DFT results

We ran the Wannier-Mott model (on r2SCAN's masses and permittivity) on SbSBr (Pnma) and found that its exciton Bohr radius (Wannier-Mott model) is 9.9 angstrom and its Eb (Wannier-Mott) is 0.099 eV.
When Sr2CdAs2 (Cmc21) is calculated with the Wannier-Mott model (on r2SCAN's masses and permittivity), the exciton Bohr radius (Wannier-Mott model) is 51.7 angstrom and the Eb (Wannier-Mott) is 0.016 eV.